Computed values

| formula | space group | case | method | remark | result |
|---|---|---|---|---|---|
| AuScO$_{2}$ | P6$_{3}$/mmc | - | HSEsol | - | magnetic moment 0.00 Bohr magnetons per atom |
| BaY$_{4}$Si$_{5}$O$_{17}$ | P2$_{1}$/m | - | r2SCAN | - | density 4.16 g/cm3; E$_{hull}$ (compound itself excluded from the hull) 0 meV per atom; cohesive energy of the solid 6.81 eV per atom |
| Hf5CN4 | R-3m | (10-110) surface | r2SCAN | on (1 0 −1 10), with the saddle 0.57 eV below the gas | dissociative adsorption barrier of gas-phase H$_{2}$O (r2SCAN) 0.00 eV |
| Sc$_{3}$PdAl$_{3}$Si$_{2}$ | P$\bar{6}$2m | (10$\bar{1}$0) surface plane | r²SCAN+rVV10 | - | workfunction 3.37 eV |
| Cr$_{3}$Rh$_{7}$ | C2/m | - | r2SCAN | - | V/N 13.6 Å³/atom |
| BeAl$_{2}$SiN$_{4}$ | Pc | neutral missing silicon atom (v$_\text{Si}$), Si-rich | r2SCAN | - | formation enthalpy 11.01 eV |
| NbRhGe | Pnma | (101) surface plane | r²SCAN+rVV10 | - | surface formation energy 2.64 J/m2 |
| Ga$_{16}$Al$_{16}$BiAs$_{31}$ | Fmm2 | (010) surface plane | r2SCAN | - | surface formation energy 0.76 J/m2 |